According to r2SCAN, a Zn atom (neighbours O at 1.99, 1.99 and 2.02 Å; H at 1.73 Å; nearest metal Ga at 3.08 Å; 1.73 Å from the defect) at interstitial H (charge -1; as H on metal; nearest metals Zn at 1.7 Å, Ga at 1.8 Å, Ga at 3.0 Å, Zn at 3.3 Å and Ga at 3.3 Å) in amorphous InGaZnO4 (cooled at 3 K/ps) (remark: such values missed their lab check; a learned potential made the glass; usually not the lowest form at this charge; includes a lasting rearrangement of the glass) has a quadrupole coupling C_Q of ⁶⁷Zn of -5.9 MHz and a field-gradient asymmetry η of 0.71.